{"formula": "Ag2ZnSnS3Te", "sg": "Cm", "case": "Cm order with 50% unlike pairs", "xc": "DFT-PBEsol", "energy relative to the Cm ordering with 100% unlike pairs [meV per atom]": 32.97}
{"formula": "Li2AgTaSeS3", "sg": "Cm", "case": "Cm order with 50% unlike pairs", "xc": "DFT-r2SCAN", "remark": "doubtful: it includes the strain energy of another functional's geometry", "energy relative to the Cm ordering with 100% unlike pairs [meV per atom]": 206.9}
{"formula": "triclinic Si4CSn2Ge", "sg": "P1", "case": "Cm ordering, 67% unlike pairs", "xc": "optPBE-vdW", "remark": "doubtful: it includes the strain energy of another functional's geometry", "energy relative to the Cm ordering with 100% unlike pairs [meV per atom]": -2.844}